First-principles data

Compound, Space group, Case, Theory, Result
Ta2NbN3, P3, "substitutional molybdenum impurity at the niobium site (3-fold site), 1 of 6 replaced", DFT-PBEsol, a 5.183 Å; cell length c 5.781 Å; mean dopant–neighbour distance over the 3 closest atoms 2.014 Å; per-atom volume change ΔV/V0 -0.283 %
CoSnCl6, R3, -, rev-vdW-DF2, a 6.192 Å; cell length c 17.34 Å; calculated density 3.378 g cm⁻³; avg. NN distance rNN 2.419 Å; mean interlayer spacing ⟨d⟩ 5.780 Å
gamma-Ir2Zn11, -, "substitutional nickel impurity at the iridium site, 1 of 4 replaced", DFT-PBEsol, a 8.940 Å; mean dopant–neighbour distance over the 12 closest atoms 2.582 Å; per-atom volume change ΔV/V0 -1.624 %
TaNbS2F4, P4/mmm, -, DFT-PBEsol, a 4.050 Å; cell length c 9.345 Å
ScInAl2N4, Imma, -, DFT-PBEsol, a 6.093 Å; unit-cell edge length b 6.145 Å; cell length c 8.623 Å; calculated density 5.551 g cm⁻³; avg. NN distance rNN 2.110 Å; average nearest-neighbor distance around Al (CN = 6) 2.084 Å
Fe2SeTe, P-6m2, -, DFT-PBEsol, a 3.887 Å; cell length c 4.944 Å; calculated density 8.170 g cm⁻³; avg. NN distance rNN 2.464 Å; shortest nearest-neighbor distance 2.366 Å
CoNi2Al3, P-3m1, -, DFT-PBEsol, a 4.040 Å; cell length c 4.949 Å; calculated density 6.108 g cm⁻³; avg. NN distance rNN 2.456 Å; shortest nearest-neighbor distance 2.447 Å
W4S7Te, P3m1, "Ta substituting for W (site 4 of 4), 1 in 12", PBE+D3(BJ), a 3.207 Å; cell length c 24.58 Å; mean dopant–neighbour distance over the 6 closest atoms 2.447 Å; per-atom volume change ΔV/V0 0.539 %